DFT results

| compound | space group | case | method | remark | result |
|---|---|---|---|---|---|
| zincblende GaSb | F4̄3m | boron substitutional on gallium, charge q = 0, n_def = 1×10²⁰ cm⁻³ | HSE06 (partly with r2SCAN force constants) + T-matrix and Boltzmann transport | the same calculation in r2SCAN missed its lab check | k_L (T = 200 K) 41.0 W/m-K; k_L (T = 400 K) 22.2 W/m-K; k_L (T = 600 K) 14.8 W/m-K |
| normal Si–Si bond in the vicinity of the Si(001)-SiO₂ interface (model no. 3) | - | 1.6 Å into the Si from interface 1, total charge 0, reaction: Si-Si + H2O → Si-OH + H-Si | HISS + transition-state theory with a kT/h prefactor | one path at one site in one model; may include a change elsewhere in the stack; not checked against measurements | log10 of the ZPE-corrected forward rate constant in s⁻¹ at 125 °C -24.5; log10 of the ZPE-corrected forward rate constant in s⁻¹ at 400 °C -9.0; log10 k_−1 (k_−1 in s⁻¹, reverse step, ZPE-corrected) at 125 °C -30.6; log10 k_−1 (k_−1 in s⁻¹, reverse step, ZPE-corrected) at 400 °C -12.6 |
| gas-phase dissociative electron attachment e⁻ + AlBr3(NCMe) → AlBr3⁻ + MeCN | - | NCMe: acetonitrile | PBE0-D3(BJ)//ωB97X-D3(BJ) | not checked against measurements | 0 K thermochemical limit for the reaction -0.41 eV |
| alpha-quartz SiO₂ | - | phosphorus substitutional on oxygen, total magnetic moment 0 μB for q = +3 and 1 μB for q = +2 | DFT (r2SCAN) | it has rearranged away from the named sites; one charge is never the lowest (negative U); an unsure charge correction | ΔQ (+3/+2) 6.87 amu^½ Å; maximum atomic displacement between charge states +3 and +2 0.94 Å |
| O-vacancy defect near the interface of an amorphous Al₂O₃ film on amorphous SiO₂ | - | interface 1, depth 1.2 Å into a-Al₂O₃, 3 aluminum neighbors | HISS | one site in one model; a nearby site is lower; a lower state of another sort isn't counted; includes a wider rearrangement of the stack; a lower structure may be missing; the same calculation in HSE06 missed its lab check | E(+2/0) − E_V, with E_V of amorphous Al₂O₃ 4.29 eV |
| Sb-doped SnO₂ (P42/mnm, 2.08% of Sn sites substituted, 5.7×10²⁰ cm⁻³) | - | non-SOC calculation, ordered array of neutral impurities, host at its undoped r2SCAN lattice constants | LAK on r2SCAN geometries | not checked against measurements | impurity scattering potential for electrons (rms matrix element times cell volume) at q = 0.57 Å⁻¹ and 1.07 eV from the conduction band edge 120 eV Å³ |
| AlN | P6₃mc | N primary knock-on atom (PKA), wurtzite phase, 117 eV PKA bonded to 4 Al, 192 atoms, T = 0 K, launched ~3° off [0001̄] and 3° off the vector to a bonded neighbor, aimed to miss the Al atom 1.9 Å ahead by 0.1 Å, one MD run | DFT (r2SCAN) | not checked against measurements | stored defect energy after relaxation 11.99 eV |
| CeO2 | Fm-3m | fluorite-type structure, in shear on (001) along [110], other stresses relaxed | DFT (r2SCAN) | past the first instability in r2SCAN | shear stress (true) at 24.5% applied shear strain 10.3 GPa; shear stress (true) at 28% applied shear strain 10.8 GPa; shear stress (true) at 29.8% applied shear strain 10.8 GPa; shear stress (true) at 31.5% applied shear strain 10.8 GPa; shear stress (true) at 35% applied shear strain 10.4 GPa |
| isolated neutral F–Sc atom pair | - | state: lowest found, ratio: interaction energy / unscreened nuclear repulsion energy | scalar-relativistic r2SCAN | not checked against measurements | ratio of the interatomic potential to the unscreened nuclear Coulomb repulsion at 1.5 Å -0.00242 |
| clean W(110) | - | reaction Hf(MeCp)2Me(OMe) → Hf(MeCp)2(OMe)* + Me* (Hf(MeCp)2Me(OMe) = methoxo(methyl)bis(methylcyclopentadienyl)hafnium) at a full inhibitor layer of acetylacetone (enol) (bound by Hacac → C5H7O2* + ½ H2; 2.7 per nm²), less one molecule per cell,, cell footprint 1.48 nm², gas pressure set to 10 Pa | transition-state theory on rev-vdW-DF2//r2SCAN+rVV10 | not checked against measurements; no saddle was found; the products lie above the transition state; with estimated vibrations | lg(r_f / s⁻¹) per site, reverse reaction excluded, T = 250 °C -1.7 |
| rutile (TiO₂) | - | vacancy on the titanium sublattice, charge 0, spin 1, about C1 symmetry, nucleus: O with 2 Ti at 1.79 to 1.81 Å, 2.45 Å from the atom with the most spin | DD-PBE0 on HSE06 geometries | the state is in doubt | ¹⁷O hyperfine coupling (A_xx + A_yy + A_zz)/3 -2.91 MHz; oxygen-17 anisotropic hyperfine constant b, defined by A∥ = a + 2b -2.55 MHz; electric quadrupole interaction constant eQV_zz/h of O-17 -0.41 MHz; site spin magnetisation (Voronoi-cell integration) 0.028 electrons |
| InGaZnO₄ in the amorphous state | - | O atom (bonded to 1 In, 1 Ga and 1 Zn; 2.84 Å from the defect) at an O vacancy holding one H (charge -1; as H on metal; the missing O was bonded to 3 In and 1 Zn; nearest metals Zn at 1.5 Å, Zn at 1.7 Å, Zn at 1.8 Å, Zn at 2.4 Å and Zn at 3.2 Å) | HSE06 on r2SCAN geometries | such values missed their lab check; a learned potential made the glass; metals trap two of the electrons, and in HSE06 such forms are almost never as stable as charge +1; includes a lasting rearrangement of the glass | ¹⁷O quadrupole coupling C_Q (eQV_zz/h) -3.79 MHz |
| the reaction Ru(C6H6)(chd)* → Ru(chd)* + C6H6* on Ru(0001) precovered with 5.0 O per nm² | - | 1.59 nm² cell, chd: 1,3-cyclohexadiene | harmonic transition-state theory on RPBE//rev-vdW-DF2 | DFT didn't follow the whole path; the saddle is mainly another motion than the bond's breaking; may be too fast, as any rise to the separated fragments isn't counted; the reactant is unbound in this method, so this means little | 200 °C forward rate constant, log10(k/s⁻¹) -5.0; 300 °C forward rate constant, log10(k/s⁻¹) -2.0; 400 °C forward rate constant, log10(k/s⁻¹) 0.1 |
| CH₃N(CH)CH₃ on the Al/Rh-terminated (110) surface of RhAl | - | - | optB88-vdW//rev-vdW-DF2 | the same calculation in rev-vdW-DF2 missed its lab check | E_form (ref. CH₄(g), NH₃(g), H₂(g)) 2.70 eV |
| clean Ag(111) | - | ordered monolayer of the phosphonic acid C4H11O3P (R-PO(OH)2 → RPO3H* + ½ H2, R = butyl), 3.97 molecules/nm², 2 per cell | optB88-vdW on rev-vdW-DF2 geometries | not checked against measurements | energy of reaction per attached molecule starting from the unfunctionalised substrate and the gas (negative if downhill) -1.66 eV |
| bare cubic TaN(100), distorted | - | reaction HfI4 → HfI3* + I*, cell footprint 1.54 nm², gas pressure set to 10 Pa | transition-state theory on rev-vdW-DF2//r2SCAN+rVV10 | this method missed its lab check on sticking probabilities; a structure isn't fully relaxed; its electronic state is in doubt; the ideal slab's distortion is peculiar to this cell; the product can fall back, so it assumes a further step that takes 1 s; the product is barely a minimum | log10 of the net rate per site in s⁻¹ at 150 °C, ignoring competing reactions -7.4; log10 of the net rate per site in s⁻¹ at 250 °C, ignoring competing reactions -5.8; log10 of the net rate per site in s⁻¹ at 350 °C, ignoring competing reactions -4.8; log10 of the net rate per site in s⁻¹ at 450 °C, ignoring competing reactions -4.0 |
| t-phase Hf₀.₅Zr₀.₅O₂ (P42/nmc) with 6.25% Y (cation-site basis) and 1.56% compensating O vacancies (O-site basis) | - | on a (111) polar-phase template at -3% epitaxial strain, in its own energetically favored orientation, one Hf₁₅Zr₁₅Y₂O₆₃ quasirandom configuration | HSE06 on r2SCAN+rVV10 geometries | not checked against measurements; the tetragonal cell is distorted, and is tetragonal only on average | E_HOMO − E_HOMO(polar Pca2_1 film), anion-aligned -0.07 eV; ΔE_C relative to the polar Pca21 film (aligned at the anions) 0.52 eV |
| hydroxylated (1̄11) surface of monoclinic HfO₂ with 2.3 terminal and 2.3 bridging OH groups per nm² | - | C atom (bonded to 2 H, N and C; one of 2 alike) of intact adsorbed trimethyl(pyrrolidino)silane, θ = 0.76 nm⁻² | r2SCAN on r2SCAN+rVV10 geometries | - | atoms-in-molecules (AIM) charge on C in the ground state 0.24 e; Q_Bader of C (final state, incl. core-hole charge) -0.77 e; gain in QTAIM electron population of the adsorbate due to the core hole (exaggerates the charge transfer) 0.11; max–min spread in initial-state C 1s chemical shifts among like atoms 0.12 eV |
| V_O + 2 H near the a-Al₂O₃/a-InGaZnO₄ interface | - | d_int = 5.1 Å (in a-Al₂O₃, from interface #1) | HISS | one site in one model; the passivant doesn't stay bonded at the defect; the same calculation in HSE06 missed its lab check | E(+4/+2) − E_V, with E_V of amorphous InGaZnO₄ 2.72 eV |
| amorphous In-Ga-Zn oxide (In:Ga:Zn = 1:3:2) | - | Zn atom (neighbours O at 1.88, 2.02, 2.09 and 2.09 Å; H at 1.77 Å; nearest metal Ga at 2.88 Å; 1.77 Å from the defect) at interstitial H (charge 0; as H on metal; nearest metals Zn at 1.8 Å, Ga at 2.4 Å, Ga at 2.6 Å, Ga at 3.1 Å and Ga at 3.3 Å) | LAK on r2SCAN geometries | a learned potential made the glass; the isotropic part lacks core polarization; this form is never the stable one in HSE06 | a_iso(⁶⁷Zn) -58.2 MHz; smallest-magnitude principal value of the ⁶⁷Zn hyperfine tensor -36.3 MHz; principal value of A(⁶⁷Zn) with the second-largest magnitude -63.0 MHz; ⁶⁷Zn hyperfine principal value (largest in magnitude) -75.3 MHz |
| SiF₃-CH₃(aq) | - | reactant state, dash marks the bond to be attacked | B3LYP-D4/C-PCM | - | Si–C distance to the leaving group 1.815 Å |
| F_O in amorphous In-Ga-Zn-O (In:Ga:Zn = 1:1:4) | - | mean over sites, E_F = E_c, versus ½F₂ and ½O₂ | DFT (r2SCAN) | a learned potential made the glass; not checked against measurements | charged-state formation energy (q = +1) -1.02 eV |
| adsorbed CF₃C(O)₂CHC(CF₃)O on Cu(111) | - | - | RPBE//rev-vdW-DF2 | the same calculation in rev-vdW-DF2 missed its lab check | E_form using H₂O, CH₄, HF and H₂ gases as references 13.57 eV |
| Si(100)-(2×1), with one OH and one H on each dimer, and every OH on the same side of the row | - | reaction O-H* + MoO2Cl2 → O-MoO2Cl* + HCl at a full inhibitor layer of (dimethylamino)trimethylsilane (bound by SiMe3(NMe2) + H* → SiC3H9* + C2H7N; 3.4 per nm²), less one molecule per cell,, 1.18 nm² cell | r2SCAN+rVV10 | not checked against measurements | reaction energy from the separated reactants to the separated products -0.32 eV |
| HfSiO₄ in the amorphous state | - | reaction Hf-O + H2 → Hf-H + H-O of one molecule with one Hf-O bond, for one 2.24 Å Hf–O linkage taken as typical, its attacked Hf having 6 bonds to O and its outgoing O having 1 to Si and 2 to Hf, at 104° and 127° to the linkage | r2SCAN+rVV10 | a learned potential made the glass; other bonds change too; the attacked bond doesn't fully break | zero-point vibrational energy correction to the reaction energy (isolated molecule and bare glass as reactants) 0.25 eV |
| alpha-Al₂O₃ | R3̄c | carbon–carbon complex (C(Al)–C(Al)), most stable configuration of each charge state | hybrid DFT (HSE06) | an unsure charge correction; not checked against measurements | relaxation volume ΔV_rel of the +4 charge state, Fermi energy at the valence band edge 8.1 Å³; relaxation volume (charge state +4, electron reservoir at the CBM) 41.0 Å³ |
| t-phase Hf₀.₅Zr₀.₅O₂ (P42/nmc) with 6.25% Al (cation-site basis) and 1.56% compensating O vacancies (O-site basis) | - | on a (001) polar-phase template at 0% epitaxial strain, in its own energetically favored orientation, one Hf₁₅Zr₁₅Al₂O₆₃ quasirandom configuration | DFT (LDA) | the same calculation in r2SCAN+rVV10 missed its lab check; the tetragonal cell is distorted, and is tetragonal only on average; functionals disagree widely | average clamped static dielectric constant 51.5; zero-frequency out-of-plane permittivity, strain-clamped, with in-plane fourfold axis 50.6; minimum principal value of the static relative permittivity tensor at fixed strain 19.5; intermediate principal static dielectric constant at constant strain 49.3; highest principal static relative permittivity at constant strain 85.6 |
| amorphous In-Zn oxide (In:Zn = 1:1) | - | In atom (with a share of the trapped electrons; neighbours O at 2.09, 2.10, 2.14 and 2.19 Å; nearest metal In at 2.95 Å; 3.92 Å from the defect) at interstitial H (charge -1; as a hydroxyl; nearest metals In at 2.6 Å, In at 2.6 Å, Zn at 2.7 Å, In at 2.7 Å and In at 2.9 Å) | HSE06 on r2SCAN geometries | such values missed their lab check, which had only other elements; a learned potential made the glass; it may ionize in a larger cell; metals trap two of the electrons, and in HSE06 such forms are almost never as stable as charge +1 | ¹¹⁵In NMR quadrupolar coupling parameter C_Q 277 MHz; quadrupole asymmetry parameter η 0.78 |
| isolated neutral Zn–Nb atom pair | - | lowest-lying state found, central collision (b = 0), energy in the centre-of-mass frame | scalar-relativistic CCSD(T) | not checked against measurements | internuclear separation at closest approach for E = 1 eV 2.101 Å; internuclear separation at closest approach for E = 3 eV 1.903 Å; internuclear separation at closest approach for E = 30 eV 1.349 Å; internuclear separation at closest approach for E = 100 eV 1.061 Å |
| silicon vacancy on the Pd/Si-terminated (112̄1) face of Pd₂Si in the Fe₂P structure | - | surface atoms displaced to the lowest-energy structure found in the as-cut cell | DFT (r2SCAN) | this method missed its lab check on pure metals' adatoms; a lower path may exist; may depend on the cell's size; the crystal distorts easily, so it may depend on the cell | migration energy E_m for motion along [112̄] 2.23 eV; diffusion activation energy parallel to [112̄], including the defect formation energy, for the stoichiometric crystal at 300 °C 3.10 eV |
| β-Si₃N₄ | - | interstitial silicon, total magnetic moment 1 μB for q = -1 and 0 μB for q = -2 | HISS | - | ΔQ (-1/-2) 4.16 amu^½ Å; maximum atomic displacement between charge states -1 and -2 0.40 Å |
| Rh | Fm3̄m | unsupported (110) film with a thickness of 0.67 nm, made, 5 atomic layers thick, top surface covered by an ordered nitrogen overlayer at 9.8 atoms nm⁻² | DFT (r2SCAN) | this method missed its lab check on elements' work functions; magnetic here, unlike the bulk, perhaps spuriously | electron work function W, mean of the top and bottom sides 4.66 eV |